DFT results

Formula; Space group; Method; Atomic volume [Å³ per atom]
CsPOBrCl3; P1; DFT (r2SCAN); 29.5